* CH₂N(ads) → CH₂(ads) + N(ads) on tetragonal MoSi₂(110) (Mo/Si termination): rev-vdW-DF2 C-N bond length in the transition state (breaking bond) 2.21 Å, modulus of the imaginary harmonic frequency of the transition structure on a rigid slab 365 cm^-1, net QTAIM charge on the adsorbate in the transition state -2.07 e, ΔZPE‡ (forward) -0.10 eV